First-principles data

| Crystal | Space group | Functional | Calculated minimum vertical band gap [eV] |
|---|---|---|---|
| trigonal Zr2TiSnS8 | P-3m1, trigonal | HSE06 | 1.335 |